First-principles data

compound, symmetry, theory, remark, result
Sm2Ti2O7 (samarium dititanate), "Fd-3m, no. 227", a search for surface states (r²SCAN), 4f levels left out, calculated in-gap extent of unoccupied surface states below the bulk CBM 0.00 eV; calculated energy by which filled surface states extend into the bandgap 0.28 eV; calculated total extent of surface states into the band gap 0.28 eV
LaAsOS2, "P2_1/c, no. 14", an optimally tuned hybrid with spin-orbit coupling, -, calculated band-gap energy 2.85 eV
Y3Au4Al7, C2/m, DFT-r2SCAN, -, magnetization M 0.00 Bohr magnetons per atom
Ta3Al2N(520) surface, "P4_132, no. 213", DFT-r2SCAN, -, specific surface energy 2.56 J m⁻²
Cd4Te3S, Pmm2, G0W0 from r²SCAN (with r²SCAN's spin-orbit coupling added), -, calculated spin-orbit-corrected G0W0 minimum direct gap 1.38 eV; calculated offset of the smallest direct gap above the band gap in G0W0 with SOC 0.00 eV
In2SnS, "I-42d, no. 122", r²SCAN+rVV10, -, lowest antisite pair formation energy 0.83 eV
Al2GeTe, I-42d, "HSE06 with spin-orbit coupling where it matters, averaged at 300 K, over all directions", -, average hole effective mass (HSE06) 0.45 m_e
La3MgAlS7, P63, DFT-HSE06, -, calculated minimum vertical gap between the valence and conduction bands 3.65 eV; calculated band-gap energy (incl. SOC) 3.31 eV; density 4.16 g/cm^3; energy relative to competing phases -12 meV atom⁻¹
Sr2CdAs2, "Cmc2_1, no. 36", DFT-r2SCAN, -, calculated band-gap energy 0.97 eV
MnCd15Sn16As24P8, "P1, no. 1", r²SCAN+rVV10, -, max. atomic moment 4.10 μB; magnetization 0.00 T; FM stabilisation energy against the most favourable competing order -1 meV per magnetic atom
Zr2Fe3Si(10-12) surface, "P6_3/mmc, no. 194", DFT-r2SCAN, -, specific surface energy 2.39 J m⁻²
CdHfO3, R-3, DFT-r2SCAN, -, formation energy -2.78 eV/atom